Simulation summary

| formula | space group | theory | formation energy [eV per atom] |
|---|---|---|---|
| HfAuNiCu | Pmmm, orthorhombic | MS-PBEl | -0.22 |